Calculations on monoclinic TiHf₃Mg₂O₁₀ (space group Cm, monoclinic) with r2SCAN-L (remark: doubtful: it includes the strain energy of another functional's geometry) yield an energy relative to the composition-weighted average of MgTi₂O₅ and MgHf₂O₅ in their Cmcm forms of 10.02 meV atom⁻¹.